DFT results

| formula | space group | system | theory | remark | result |
|---|---|---|---|---|---|
| reaction Al(EtCp)(CH3)2* → Al(EtCp)(CH3)* + CH3* on Al/Ni-terminated NiAl(110) | - | - | RPBE//rev-vdW-DF2 | the top lies below the separated reactants or products | apparent activation energy relative to the gas-phase reactant 0.59 eV |
| the reaction Mo(N(CH3)2)4* + H* → Mo(N(CH3)2)3* + HN(CH3)2* on Si-terminated Mo3Si(110) | - | - | RPBE//rev-vdW-DF2 | an adsorbed state has a lower form, perhaps behind a barrier; the program warned about an electronic state; only an estimate, as no saddle converged | E_TS − E_IS, with the reactants adsorbed separately as the initial state 1.56 eV |
| Si-H bond oxidation by aqueous HO2⁻ (SiGe cluster model Si(GeH3)3-H) | - | 3 additional explicit water molecules, 1 M etchant, stepwise oxidation | r2SCAN-D4/SMD//B3LYP-D4 | this method missed its lab check; the change with temperature is unreliable | log10 of the pseudo-first-order Eyring rate constant per bond in s⁻¹ at 80 °C and 1 mol/L etchant 4.6 |
| monoclinic (P21/c) Hf0.5Zr0.5O2 with Al on 6.25% of the cation sites and W on 3.12% of the cation sites | - | stress-free, one quasi-random Zr15Hf14Al2WO64 cell | HSE06 | not checked against measurements | pseudocubic lattice parameter, shortest axis 5.110 Å; second-longest pseudocubic lattice parameter 5.134 Å; largest pseudocubic lattice parameter 5.322 Å |
| HCl on the clean Ta-terminated (0001) surface of θ-TaN | - | coverage 1.12 per nm², reacted: split into Cl (on Ta) and H (on Ta), 1 Cl-H bond opened | vdW-DF2 | the same calculation in r2SCAN+rVV10 missed its lab check; the surface is metastable, as it has a lower form; other products may be lower | ΔE_ads, reactive, from the gas phase (exothermic < 0) -3.59 eV |
| amorphous InZnO_x (In/Zn = 1/3) | - | O atom (bonded to 2 In and 2 Zn; 2.85 Å from the defect) at interstitial H (charge -1; as H on metal; nearest metals Zn at 1.6 Å, Zn at 1.9 Å, In at 2.9 Å, Zn at 3.0 Å and Zn at 3.0 Å) | HSE06 on r2SCAN geometries | such values missed their lab check; a learned potential made the glass; usually not the lowest form at this charge; the sign means little, as η is near 1 | ¹⁷O quadrupole coupling constant (C_Q) -1.96 MHz |
| amorphous Al2O3 with 7.2×10¹⁴ OH/cm² | - | reaction MeSO3H → O3SMe* + H* (by O-H scission; MeSO3H = methanesulfonic acid), surface cell area 1.11 nm² | rev-vdW-DF2//r2SCAN+rVV10 | not checked against measurements; one patch of a glass that a learned potential made; the slab has a lower form | final-state energy with products adsorbed, relative to reactants at infinite separation -1.49 eV |
| the intrinsic stacking fault on (111) in a random zinc-blende Cd0.75Mg0.25Te alloy | - | without segregation | r2SCAN | - | excess volume of the fault per unit area 0.014 Å |
| aluminum on W sites in the tetragonal WSi2(110) / Ti-terminated TiN(111) coincidence interface | - | Γ = 1/0.71 atoms/nm², 4:9 interface supercell, twisted by 0.2°, TiN lattice strained 1.2% and 0.4% | RPBE | the same calculation in r2SCAN missed its lab check; an idealized interface, with no sites tried inside the TiN; the conductor would break within itself first | Rice-Wang ΔW_sep per solute, solute retained on the cleaved WSi2 surface (< 0 embrittling) -1.05 eV |
| Ag | Fm-3m, cubic | decohesion between adjacent (100) planes, interlayer spacing 2.05 Å at the cleavage plane | r2SCAN | - | rigid decohesion energy at an opening of 1.4 Å 1.381 J m⁻²; rigid decohesion energy at an opening of 1.9 Å 1.675 J m⁻²; rigid decohesion energy at an opening of 2.6 Å 1.888 J m⁻²; rigid decohesion energy at an opening of 3.6 Å 1.997 J m⁻²; unrelaxed cleavage energy at full separation 2.033 J m⁻² |
| non-crystalline In–Ga–Zn oxide with [In]:[Ga]:[Zn] = 1:1:4 | - | O atom (bonded to 2 Ga and 1 Zn; 2.81 Å from the defect) at interstitial H (charge -1; as H on metal; nearest metals Ga at 1.5 Å, In at 2.3 Å, Zn at 2.5 Å, Zn at 2.5 Å and Zn at 3.1 Å) | r2SCAN | not checked against measurements; a learned potential made the glass; usually not the lowest form at this charge; includes a lasting rearrangement of the glass; without the cell's charged background, about 0.2 eV higher per unit of positive charge; with the core hole its sign may differ | initial-state O 1s binding energy relative to the average for oxygen in the defect-free film 0.02 eV; defect-induced initial-state shift in the O 1s binding energy of the same atom 0.17 eV |
| the aqueous conversion of [CoCl3(H2O)3]⁻ (distorted octahedral, quartet) to [CoCl3(H2O)]⁻ (tetrahedral, quartet) | - | balanced by liquid water | LC-ωPBE-D3(BJ)/SMD//B3LYP-D4 with no outer waters | not checked against measurements | ΔG°(25 °C) -38.7 kJ mol⁻¹ |
| [In(C2H5O7P2)(OH)(H2O)3]⁻ dissolved in water | - | octahedral, singlet, ligand bound by 2 phosphoryl O, protonated at alcohol O and phosphoryl O; ligand, in any protonation state: 1-hydroxyethane-1,1-diphosphonate | ωB97M-V/SMD//B3LYP-D4 with 12 explicit outer waters | - | combined IAO charge of all outer-sphere H2O molecules -0.12 e |
| gaseous ZrCl2(NMe2) | - | name: dichloro(dimethylamido)zirconium | PBE0-D3(BJ)//ωB97X-D3(BJ) | not checked against measurements | ionisation energy (vertical) 6.90 eV; ionization energy (adiabatic) 6.78 eV; vertical first electron affinity 0.60 eV; EA_ad 0.67 eV; vertical detachment energy of the anion 0.71 eV |
| MgO | - | nitrogen incorporated on the oxygen sublattice (NO), BTE-RTA, T = 300 K, q = -1, n_def = 1e20 cm⁻³, carrier-phonon scattering not included | PBEsol (partly with r2SCAN force constants) + T-matrix and Boltzmann transport | the same calculation in r2SCAN missed its lab check on dopants that give free carriers; the defect's scattering is probably a little low | 50% accumulation frequency of the lattice thermal conductivity 6.3 THz; MFP below which phonons contribute 50% of the lattice thermal conductivity 38 nm |
| surface reaction cyclo[C(CHCH2)CHCHCHCHCH](ads) → cyclo[C(CHCH)CHCHCHCHCH](ads) + H(ads) on Mo(110) | - | - | harmonic transition-state theory on RPBE//rev-vdW-DF2 | - | lg(k_fwd/s⁻¹) at 200 °C 7.4; lg(k_fwd/s⁻¹) at 300 °C 8.5; lg(k_fwd/s⁻¹) at 400 °C 9.2; log10 of the reverse reaction rate per site in s⁻¹ at unit coverages and 300 °C 5.3; log10 of the reactive sticking coefficient at 300 °C 0.0 |
| loss of one H atom from adsorbed CH2C(O)O to the Ir(111) surface, leaving CHC(O)O* and H* | - | - | optB88-vdW//rev-vdW-DF2 | the same calculation in rev-vdW-DF2 missed its lab check | forward activation barrier from the adsorbed reactant 0.71 eV |
| molybdenum atom replacing ruthenium at the Σ3 [1-10](112) symmetric tilt grain boundary in RuAl of CsCl type | - | one segregated atom for every 0.87 nm² of boundary | RPBE | not checked against measurements | effect of solute on work of separation, per solute atom, Rice-Wang (positive = cohesion-enhancing, negative = embrittling), ground-state solute site on either fracture surface -0.71 eV |
| loss of one H atom from adsorbed CH3O to the Pt(111) surface, leaving HCHO* and H* | - | - | harmonic transition-state theory on optB88-vdW//rev-vdW-DF2 | the same calculation in rev-vdW-DF2 missed its lab check on barriers | lg(k_fwd/s⁻¹) at 200 °C 11.7; lg(k_fwd/s⁻¹) at 300 °C 11.9; lg(k_fwd/s⁻¹) at 400 °C 12.0; log10 of the reverse reaction rate per site in s⁻¹ at unit coverages and 300 °C 8.6 |
| Mo-substitutional Mn in freestanding ML 2H-MoSe2 | - | - | r2SCAN+rVV10 | such values missed their lab check | charge-state transition level (1-/2-) referenced to the VBM 2.08 eV; charge-state transition level (1-/2-) under the CBM -0.51 eV; (-1/-2) charge transition level relative to the vacuum level -3.50 eV |
| polar orthorhombic (Pca21) Hf0.5Zr0.5O2 with Ti on 6.25% of the cation sites | - | biaxially strained (-3%) (001) film, single Hf15Zr15Ti2O64 SQS, coherent polarization reversal through the tetragonal structure | PBEsol | not checked against measurements | barrier height for polarization switching 68.7 meV per formula unit; E_reversed − E_initial (dopants fixed in place) 2.5 meV per formula unit; switched charge density along c divided by two (P_s) 65.4 μC/cm² |
| Hf0.5Zr0.5O2 (polar orthorhombic Pca2₁) doped with Gd on 6.25% of the cation sublattice and charge-balanced by vacancies on 1.56% of O sites | - | (111) thin film under +3% biaxial strain, one quasirandom Hf15Zr15Gd2O63 supercell | HSE06 on r2SCAN+rVV10 geometries | not checked against measurements; 4f levels left out | calculated energy gap (counting any defect levels) 4.95 eV |
| an isolated pair of neutral Ga and Zr atoms | - | lowest electronic state found, spin-unrestricted | scalar-relativistic r2SCAN | - | net number of unpaired spins at a separation of 0.3 Å 3; net number of unpaired spins at a separation of 0.35 Å 1; net number of unpaired spins at a separation of 0.4 Å 1; net number of unpaired spins at a separation of 0.45 Å 1; net number of unpaired spins at a separation of 0.5 Å 1; net number of unpaired spins at a separation of 0.6 Å 3 |
| gaseous bis(acetylacetonato)palladium (Pd(acac)2) | - | C atom (bonded to H and 2 C; one of 2 alike), isolated gas-phase molecule | HSE06 ΔSCF on r2SCAN+rVV10 geometries | its lab check passed, but lacked some of these elements | C 1s BE (vs. E_vac, one-point calibration to experiment) 289.54 eV; C 1s XPS peak shift in binding energy, referenced to C with 4 bonded H neighbours in CH4 vapour -1.30 eV |
| β-Si3N4(0001) with 6.0 NH2 and 6.0 NH per nm² | - | reaction N-H* + Ti(NMe2)4 → N-Ti(NMe2)3* + HNMe2 (first ligand exchange), 1.50 nm² cell | rev-vdW-DF2//r2SCAN+rVV10 | not checked against measurements | adsorption energy prior to reaction, negative for binding -0.71 eV; net reaction energy including product desorption, from separated reactants to separated products -0.18 eV; best-site reaction energy including product desorption, from separated reactants to separated products (best of the sites found) -0.20 eV; E(adsorbed products) − E(separated reactants), before desorption 0.13 eV |
| electron-induced dipolar dissociation (DD) of an isolated LuS molecule into Lu⁺ and S⁻ | - | - | r2SCAN-D4//ωB97X-D3(BJ) | not checked against measurements | thermochemical reaction threshold ΔE(0 K) 9.20 eV |
| amorphous SiO2 with a surface OH concentration of 4.1 × 10¹⁴ cm⁻² | - | etch step (*O)3SiF + HCOOH(g) → (*O)2SiF(OCHO) + *OH (HCOOH breaking the Si-O back bond), cleavage of the 1.63 Å bond of the Si initially coordinated by F at 1.59 Å and O at 1.60, 1.61 and 1.63 Å, cell area 1.45 nm² | r2SCAN+rVV10 | one patch of a glass that a learned potential made; one site of one small amorphous model; the reference surface relaxed to a lower form; the surface is metastable, as it has a lower form; charges from the smooth valence density | transition-state Bader charge q of the reacting silicon atom 3.25 e; transition-state Bader charge q of the reacting hydrogen atom 0.68 e |
| surface reaction Rh(CH2CHCH2)3_ads → Rh(CH2CHCH2)2_ads + CH2CHCH2_ads over Rh(211) | - | - | rev-vdW-DF2 | this method puts whole depositions too far uphill | Δ_rE for separately adsorbed species -1.31 eV |
| AlN | - | chlorine incorporated on the nitrogen sublattice (ClN) | r2SCAN | this charge state isn't settled | d_NN(Cl–Al) at q = -1 2.13 Å; magnitude of the Cl displacement from its lattice site for defect charge -1 0.74 Å |
| ZnGaInO4 | P2/m, monoclinic | silicon–nitrogen defect pair (SiGa–NO), Ga and Zn ordered in rows, charge +1, C1 symmetry, local vibrational mode: the highest of 4, mainly a stretch of O-Si | RPBE at r2SCAN's lattice | its lab check passed, but had no case like this | harmonic vibrational frequency 860 cm^-1 |
| m-Hf0.5Zr0.5O2 (-111) slab in vacuum (P21/c, 6 cation layers) | - | Hf and Zr in alternate planes, bare, doped with 1 Sr for Hf and 1 O vacancy per 44 Å² cell, dopants in the outermost cation layer | r2SCAN+rVV10 | this method missed its lab check | segregation energy from the film's middle (negative if favorable) -2.581 eV per Sr |
| gaseous GaMe(OSiMe3) | - | name: methyl(trimethylsiloxo)gallium | ωB97M-V//ωB97X-D3(BJ) | - | weight of Ga-centered 4s orbitals in the vertical-ionization hole orbital 30 %; weight of Ga-centered 4p orbitals in the vertical-ionization hole orbital 27 %; weight of C-centered 2p orbitals in the vertical-ionization hole orbital 17 %; weight of O-centered 2p orbitals in the vertical-ionization hole orbital 11 %; contribution from outside the free atoms' occupied shells to the orbital emptied by vertical ionisation 7 %; root-mean-square orbital radius r_rms of the electron removed by vertical ionization 1.9 Å |